HSE06 + Boltzmann transport with a constant mean free path predicts that LuNi₄B in P6/mmm (r2SCAN structure) (remark: the same calculation in r2SCAN missed its lab check; a component's sign depends on the scattering that is assumed; so anisotropic that a polycrystal's value can lie far from the mean) has a 295 K ordinary Hall coeff. (low field, B along a, − for electrons, + for holes) of 0.886 ×10⁻¹⁰ m³/C, a low-field ordinary Hall coefficient RH at 295 K for B ∥ c of 2.22 ×10⁻¹⁰ m³/C and an ordinary Hall effect (OHE) coefficient averaged over orientations at 295 K (weak field, negative for electrons) of 1.33 ×10⁻¹⁰ m³/C. r2SCAN + spin-orbit coupling + Boltzmann transport with a constant mean free path predicts that CaCdPb in P6̄2m (r2SCAN structure) (remark: the same calculation in r2SCAN missed its lab check; a component's sign depends on the scattering that is assumed) has a 295 K ordinary Hall coeff. (low field, B along a, − for electrons, + for holes) of -26.3 ×10⁻¹⁰ m³/C, a low-field ordinary Hall coefficient RH at 295 K for B ∥ c of -2.79 ×10⁻¹⁰ m³/C and an ordinary Hall effect (OHE) coefficient averaged over orientations at 295 K (weak field, negative for electrons) of -18.5 ×10⁻¹⁰ m³/C. LAK + Boltzmann transport with a constant mean free path predicts that CsCl-type ScAu (r2SCAN structure) (remark: the same calculation in r2SCAN missed its lab check; the lattice has imaginary phonons at 295 K in one or more functionals) has an ordinary Hall coefficient for ωcτ ≪ 1 at 295 K (RH < 0 for electrons) of 0.574 ×10⁻¹⁰ m³/C. r2SCAN + Boltzmann transport with a constant mean free path gives Ba3Ge5 in Cmcm (r2SCAN structure, axes b < a < c) (remark: this method missed its lab check; a component's sign depends on the scattering that is assumed; the bands' parts of the mean Hall coefficient nearly cancel, so unequal scattering could change even its sign) a 295 K ordinary Hall coeff. (low field, B along a, − for electrons, + for holes) of 4.05 ×10⁻¹⁰ m³/C, a 295 K ordinary Hall coeff. (low field, B along b, − for electrons, + for holes) of 4.78 ×10⁻¹⁰ m³/C, a low-field ordinary Hall coefficient RH at 295 K for B ∥ c of -2.11 ×10⁻¹⁰ m³/C and an ordinary Hall effect (OHE) coefficient averaged over orientations at 295 K (weak field, negative for electrons) of 2.24 ×10⁻¹⁰ m³/C. r2SCAN + Boltzmann transport with a constant mean free path predicts that bcc mercury (r2SCAN structure) (remark: this method missed its lab check; the lattice has imaginary phonons at 295 K in one or more functionals) has an ordinary Hall coefficient for ωcτ ≪ 1 at 295 K (RH < 0 for electrons) of -7.88 ×10⁻¹⁰ m³/C. PBEsol + Boltzmann transport with electron-phonon scattering predicts that nickel(II) telluride in R3̄m (remark: the same calculation in r2SCAN missed its lab check on Hall coefficients for a constant mean free path; without dispersion, so weakly bound layers or chains may lie too far apart) has a 295 K ordinary Hall coeff. (low field, B along a, − for electrons, + for holes) of 1.57 ×10⁻¹⁰ m³/C, a low-field ordinary Hall coefficient RH at 295 K for B ∥ c of 3.22 ×10⁻¹⁰ m³/C, an ordinary Hall effect (OHE) coefficient averaged over orientations at 295 K (weak field, negative for electrons) of 2.12 ×10⁻¹⁰ m³/C and a phonon-limited μH at 295 K (from directional averages) of 12 cm²/Vs. r2SCAN + spin-orbit coupling + Boltzmann transport with a constant mean free path predicts that Sr₃Al₂Si₂ in Immm (r2SCAN structure, axes a < b < c) (remark: the same calculation in r2SCAN missed its lab check; a component's sign depends on the scattering that is assumed; so anisotropic that a polycrystal's value can lie far from the mean) has a 295 K ordinary Hall coeff. (low field, B along a, − for electrons, + for holes) of 0.231 ×10⁻¹⁰ m³/C, a 295 K ordinary Hall coeff. (low field, B along b, − for electrons, + for holes) of -1.39 ×10⁻¹⁰ m³/C, a low-field ordinary Hall coefficient RH at 295 K for B ∥ c of 4.83 ×10⁻¹⁰ m³/C and an ordinary Hall effect (OHE) coefficient averaged over orientations at 295 K (weak field, negative for electrons) of 1.23 ×10⁻¹⁰ m³/C. r2SCAN + Boltzmann transport with a constant mean free path gives NbPSe in Immm (r2SCAN structure, axes a < b < c) (remark: this method missed its lab check; a component's sign depends on the scattering that is assumed; so anisotropic that a polycrystal's value can lie far from the mean) a 295 K ordinary Hall coeff. (low field, B along a, − for electrons, + for holes) of -1.23 ×10⁻¹⁰ m³/C, a 295 K ordinary Hall coeff. (low field, B along b, − for electrons, + for holes) of -7.44 ×10⁻¹⁰ m³/C, a low-field ordinary Hall coefficient RH at 295 K for B ∥ c of -4.34 ×10⁻¹⁰ m³/C and an ordinary Hall effect (OHE) coefficient averaged over orientations at 295 K (weak field, negative for electrons) of -4.33 ×10⁻¹⁰ m³/C. PBEsol + Boltzmann transport with a constant relaxation time gives LaOs4As12 in Im-3 (r2SCAN structure) (remark: the same calculation in r2SCAN missed its lab check on Hall coefficients for a constant mean free path) an ordinary Hall coefficient for ωcτ ≪ 1 at 295 K (RH < 0 for electrons) of 15.1 ×10⁻¹⁰ m³/C. PBEsol + Boltzmann transport with a constant relaxation time gives YRu₂Ge₂ in I4/mmm (r2SCAN structure) (remark: the same calculation in r2SCAN missed its lab check on Hall coefficients for a constant mean free path) a 295 K ordinary Hall coeff. (low field, B along a, − for electrons, + for holes) of 2.84 ×10⁻¹⁰ m³/C, a low-field ordinary Hall coefficient RH at 295 K for B ∥ c of 0.909 ×10⁻¹⁰ m³/C and an ordinary Hall effect (OHE) coefficient averaged over orientations at 295 K (weak field, negative for electrons) of 2.20 ×10⁻¹⁰ m³/C. r2SCAN + spin-orbit coupling + Boltzmann transport with a constant relaxation time gives LuGe2 in Cmcm (r2SCAN structure, axes c < a < b) (remark: the same calculation in r2SCAN missed its lab check on Hall coefficients for a constant mean free path; so anisotropic that a polycrystal's value can lie far from the mean) a 295 K ordinary Hall coeff. (low field, B along a, − for electrons, + for holes) of 1.12 ×10⁻¹⁰ m³/C, a 295 K ordinary Hall coeff. (low field, B along b, − for electrons, + for holes) of -0.055 ×10⁻¹⁰ m³/C, a low-field ordinary Hall coefficient RH at 295 K for B ∥ c of 2.63 ×10⁻¹⁰ m³/C and an ordinary Hall effect (OHE) coefficient averaged over orientations at 295 K (weak field, negative for electrons) of 1.23 ×10⁻¹⁰ m³/C. LAK + Boltzmann transport with a constant relaxation time gives Ti₂CdC in P6₃/mmc (r2SCAN structure) (remark: the same calculation in r2SCAN missed its lab check on Hall coefficients for a constant mean free path; a component's sign depends on the scattering that is assumed; so anisotropic that a polycrystal's value can lie far from the mean) a 295 K ordinary Hall coeff. (low field, B along a, − for electrons, + for holes) of 6.57 ×10⁻¹⁰ m³/C, a low-field ordinary Hall coefficient RH at 295 K for B ∥ c of -0.396 ×10⁻¹⁰ m³/C and an ordinary Hall effect (OHE) coefficient averaged over orientations at 295 K (weak field, negative for electrons) of 4.25 ×10⁻¹⁰ m³/C.